r2SCAN+SOC predicts that W₉NbTa₂ (Immm) has a N(E) within ~0.4 eV of EF of 0.377 states/eV per atom.